Simulation summary

formula; symmetry; theory; result
Ca2ZnBiAs; P2_1/m; r²SCAN+rVV10; "electron density of states mass 2.0 m_e; effective density of conduction states at 300 K 7.2e+19 per cm³; distance to the next conduction band 0.00 eV; hole mass 0.14 m_e; hole density of states mass 0.26 m_e; effective density of valence states at 300 K 3.2e+18 per cm³"
BaSrSiSe4; P21/m; r²SCAN+rVV10; "electron density of states mass 0.74 m_e; effective density of conduction states at 300 K 1.6e+19 per cm³; distance to the next conduction band 0.25 eV; hole mass 0.74 m_e; hole density of states mass 2.4 m_e; effective density of valence states at 300 K 9.3e+19 per cm³"
MnOF; C2/m; r²SCAN+U; "electron density of states mass 4.0 m_e; effective density of conduction states at 300 K 2e+20 per cm³; distance to the next conduction band of its spin 0.97 eV; hole mass 2.3 m_e; hole density of states mass 2.4 m_e; effective density of valence states at 300 K 9.6e+19 per cm³"
Y(TeO3)F; P2_1/m; DFT (r2SCAN); "electron density of states mass 1.8 m_e; effective density of conduction states at 300 K 6e+19 per cm³; distance to the next conduction band 1.45 eV; hole mass 2.2 m_e; hole density of states mass 6.3 m_e; effective density of valence states at 300 K 4e+20 per cm³"
Mn2Os(CN)6; P-31m; DFT (r2SCAN); "electron density of states mass 2.2 m_e; effective density of conduction states at 300 K 8e+19 per cm³; distance to the next conduction band of its spin 0.24 eV; hole mass 1.6 m_e; hole density of states mass 3.9 m_e; effective density of valence states at 300 K 1.9e+20 per cm³"
Be4Si2O7(OH)2; Cmc2_1; DFT (r2SCAN); "electron density of states mass 0.53 m_e; effective density of conduction states at 300 K 9.6e+18 per cm³; distance to the next conduction band 2.01 eV; hole mass 4.4 m_e; hole density of states mass 10 m_e; effective density of valence states at 300 K 7.9e+20 per cm³"
AuS2O6F2; P-1; r²SCAN+rVV10; "electron density of states mass 12 m_e; effective density of conduction states at 300 K 9.9e+20 per cm³; distance to the next conduction band of its spin 2.48 eV; hole mass 21 m_e; hole density of states mass 18 m_e; effective density of valence states at 300 K 2e+21 per cm³"
SrZnSn(PO4)2; P-1; DFT (r2SCAN); "electron density of states mass 5.6 m_e; effective density of conduction states at 300 K 3.3e+20 per cm³; distance to the next conduction band 0.40 eV; hole mass 3.7 m_e; hole density of states mass 7.2 m_e; effective density of valence states at 300 K 4.9e+20 per cm³"
La5YN6; C2/m; DFT (r2SCAN); "electron density of states mass 0.61 m_e; effective density of conduction states at 300 K 1.2e+19 per cm³; distance to the next conduction band 0.98 eV; hole mass 0.70 m_e; hole density of states mass 1.5 m_e; effective density of valence states at 300 K 4.6e+19 per cm³"
LiFePuO6; P4_2nm; DFT (r2SCAN); "electron density of states mass 27 m_e; effective density of conduction states at 300 K 3.4e+21 per cm³; distance to the next conduction band of its spin 0.00 eV; hole mass 16 m_e; hole density of states mass 19 m_e; effective density of valence states at 300 K 2.2e+21 per cm³"
K2AcPuTe4; P2/m; r²SCAN+rVV10; "electron density of states mass 9.5 m_e; effective density of conduction states at 300 K 7.3e+20 per cm³; distance to the next conduction band of its spin 0.02 eV; hole mass 2.0 m_e; hole density of states mass 1.8 m_e; effective density of valence states at 300 K 6.3e+19 per cm³"
C6H4CdN6O8Pb2; C2/c; r²SCAN+rVV10; "electron density of states mass 4.9 m_e; effective density of conduction states at 300 K 2.7e+20 per cm³; distance to the next conduction band 0.04 eV; hole mass 2.4 m_e; hole density of states mass 3.3 m_e; effective density of valence states at 300 K 1.5e+20 per cm³"
Na2Pb3PaSe6; C2/m; r²SCAN+rVV10; "electron density of states mass 3.1 m_e; effective density of conduction states at 300 K 1.4e+20 per cm³; distance to the next conduction band of its spin 0.02 eV; distance to the conduction bottom of the other spin 0.20 eV; hole density of states mass 16 m_e; effective density of valence states at 300 K 1.6e+21 per cm³"
LiTlFeCl5; C2/c; r²SCAN+U+rVV10; "electron density of states mass 30 m_e; effective density of conduction states at 300 K 4.2e+21 per cm³; distance to the next conduction band of its spin 0.00 eV; hole mass 5.3 m_e; hole density of states mass 4.3 m_e; effective density of valence states at 300 K 2.2e+20 per cm³"
TeO2; C2; DFT (r2SCAN); "electron density of states mass 2.1 m_e; effective density of conduction states at 300 K 7.6e+19 per cm³; distance to the next conduction band 0.97 eV; hole mass 1.6 m_e; hole density of states mass 2.3 m_e; effective density of valence states at 300 K 8.5e+19 per cm³"
FrClF4; Immm; DFT (r2SCAN); "electron density of states mass 8.8 m_e; effective density of conduction states at 300 K 6.6e+20 per cm³; distance to the next conduction band 0.02 eV; hole mass 10 m_e; hole density of states mass 6.9 m_e; effective density of valence states at 300 K 4.6e+20 per cm³"
TlPmGeS4; P21/m; r²SCAN+rVV10; "electron density of states mass 0.80 m_e; effective density of conduction states at 300 K 1.8e+19 per cm³; distance to the next conduction band 0.44 eV; hole mass 1.1 m_e; hole density of states mass 1.7 m_e; effective density of valence states at 300 K 5.8e+19 per cm³"
Na4Dy3TmSe8; R-3m; r²SCAN+rVV10; "electron density of states mass 1.0 m_e; effective density of conduction states at 300 K 2.5e+19 per cm³; distance to the next conduction band 0.01 eV; hole mass 0.73 m_e; hole density of states mass 1.4 m_e; effective density of valence states at 300 K 4.4e+19 per cm³"
VSi2O6; Pbca; r²SCAN+U; "electron density of states mass 13 m_e; effective density of conduction states at 300 K 1.2e+21 per cm³; distance to the next conduction band of its spin 0.00 eV; distance to the conduction bottom of the other spin 0.82 eV; hole mass 18 m_e; hole density of states mass 14 m_e"
Al2GeSe4; Cccm; DFT (r2SCAN); "electron density of states mass 2.2 m_e; effective density of conduction states at 300 K 8.1e+19 per cm³; distance to the next conduction band 0.00 eV; hole mass 0.57 m_e; hole density of states mass 0.86 m_e; effective density of valence states at 300 K 2e+19 per cm³"
MgZnSe2; Cm; r²SCAN+rVV10; "electron density of states mass 0.18 m_e; effective density of conduction states at 300 K 1.8e+18 per cm³; distance to the next conduction band 1.04 eV; hole mass 0.98 m_e; hole density of states mass 2.3 m_e; effective density of valence states at 300 K 8.7e+19 per cm³"
C12H13N3O5; P-1; r²SCAN+rVV10; "electron density of states mass 8.5 m_e; effective density of conduction states at 300 K 6.2e+20 per cm³; distance to the next conduction band 0.07 eV; hole mass 15 m_e; hole density of states mass 12 m_e; effective density of valence states at 300 K 1.1e+21 per cm³"
Pb6(BAs4O16)(AsO4); P-4; DFT (r2SCAN); "electron density of states mass 1.6 m_e; effective density of conduction states at 300 K 4.9e+19 per cm³; distance to the next conduction band 0.05 eV; hole mass 4.2 m_e; hole density of states mass 6.7 m_e; effective density of valence states at 300 K 4.3e+20 per cm³"
Cs2KTlCl6; Fm-3m; r²SCAN+rVV10; "electron density of states mass 0.61 m_e; effective density of conduction states at 300 K 1.2e+19 per cm³; distance to the next conduction band 3.33 eV; hole mass 3.5 m_e; hole density of states mass 13 m_e; effective density of valence states at 300 K 1.2e+21 per cm³"